1. amorphous InGaZnO4 (cooled at 270 K/ps), O atom (bonded to 3 Ga; 3.75 Å from the defect) at interstitial H (charge -1; as a hydroxyl; nearest metals In at 2.5 Å, In at 2.5 Å, In at 2.8 Å, Zn at 2.8 Å and In at 3.0 Å): LAK on r²SCAN geometries (remark: such values missed their lab check; a learned potential made the glass; metals trap two of the electrons, and in HSE06 such forms are almost never as stable as charge +1) electric quadrupole coupling constant C_Q of the O-17 nucleus 6.07 MHz